- diffusion of the pair of substitutional S and a vacancy on Si sites along the (110) twin boundary in MnP-type NiSi: DFT (PBEsol) (remark: not checked against measurements) segregation energy referenced to the identical defect in bulk NiSi (negative values favor segregation) -0.92 eV